Simulation summary

Crystal; Symmetry; System; Theory; Remark; γ_surf [J m⁻²]
ordered PbSe0.2S0.8; I4/m, #87; (310) facet; r2SCAN; -; 0.2
Mg6GaSi2; P-3m1, #164; (0001) facet; r2SCAN; -; 0.7
Os7Ga12Al12; Pm-3, #200; (201) facet; r2SCAN; may be polar; 1.5
Li8CuAg2AuSb4; I-42m, #121; (102) facet; r2SCAN; -; 0.5
Hf7Ge2N10; P-3m1; (0001) surface; r2SCAN; -; 0.1
BaLaSbSe; R3m, #160; (10-14) facet; r2SCAN; -; 0.4
ScGe2; Cmcm, #63; (111) facet; r2SCAN; -; 0.9
Sr2Pb; Pnma, #62; (102) facet; r2SCAN; -; 0.6